Computed values

Q: What does RPBE on rescaled r²SCAN geometries give for interstitial H in diniobium nitride in P-31m (lowest-energy site, H referenced to gas-phase H2) (remark: not checked against measurements)?
A: The E_sol (no ZPE) is 0.10 eV and the ΔE_sol (with r2SCAN ZPE correction) is 0.11 eV.

Task: estimate the r2SCAN result for a Si substitutional in titanium in P6_3/mmc (remark: not checked against measurements).
Answer: solution energy of Si relative to bulk Si -1.52 eV